Computed values

AgKMgTe₂ in No. 119 was studied in r2SCAN+rVV10, where its bulk modulus equals 25 GPa. B₂ReTa₂ in No. 59 was studied in PBEsol, where its formation energy equals -0.67 eV/atom. Within r2SCAN+rVV10, the (211) surface plane of Cl₄KTb in No. 125 (against: Si) (remark: about 0.4 eV less on a face of like energy; 4f levels left out) is found to have a semilocal ionisation energy of 7.47 eV and a semilocal electron affinity of 3.56 eV. Be2SeS in P63mc was studied in HSE06, where its calculated band gap equals 3.89 eV. Within r2SCAN+U+rVV10, Mn13Ge2I24 in P-3 is found to have a volume of 33.1 Å³/atom. Within r²SCAN, As₄NiTe₈Zr₈ in No. 160 is found to have a formation energy of -1.11 eV/atom. Mg3V2O8 in R-3m was studied in r2SCAN+U, scaled to measurement, where its energy of Mn²⁺'s emission from r2SCAN+U equals 1.61 eV. Within r2SCANh, O₆SbSr₂Y in No. 225 is found to have a magnetic moment of 0.00 μB/atom.